DFT results

crystal	case	theory	remark	integral adsorption energy per O atom relative to gaseous H2O − H2, negative if exothermic [eV]
adsorbed layer of atomic oxygen on the Al-terminated NiAl(100) surface	4.5 oxygen atoms per square nanometer	BEEF-vdW on rescaled rev-vdW-DF2 geometries	the same calculation in rev-vdW-DF2 missed its lab check on pure metals; the clean slab may be magnetic; the layer reconstructs the surface, and other reconstructions may be lower	-1.76
a layer of atomic O on the Al-terminated RuAl(100) surface	9.8 O atoms/nm²	BEEF-vdW on rescaled rev-vdW-DF2 geometries	the same calculation in rev-vdW-DF2 missed its lab check on pure metals; the layer reconstructs the surface, and other reconstructions may be lower	-1.06